Simulation summary

compound & functional & remark & minimum energy thermochemically required for the reaction at 0 K [eV] \\
\hline
the gas-phase dissociative ionization e⁻ + PPhCl2 → PPhCl⁺ + Cl + 2 e⁻ & ωB97M-V//ωB97X-D3(BJ) & not checked against measurements & 10.75 \\
reaction NbOBr$_{2}$(g) + e⁻ → NbBr$_{2}$⁻(g) + O(g) & r2SCAN-D4//ωB97X-D3(BJ) & not checked against measurements; a ground state's spin is unsure & 5.81 \\
Cl-atom loss on electron ionization of gaseous HfF$_{3}$Cl (products: HfF$_{3}$⁺ + Cl + 2 e⁻) & PBE0-D3(BJ)//ωB97X-D3(BJ) & not checked against measurements & 13.28 \\
the gas-phase dissociative ionization e⁻ + MoCpF → MoF + Cp⁺ + 2 e⁻ & CCSD(T)//ωB97X-D3(BJ) & not checked against measurements; a large triples correction & 12.57 \\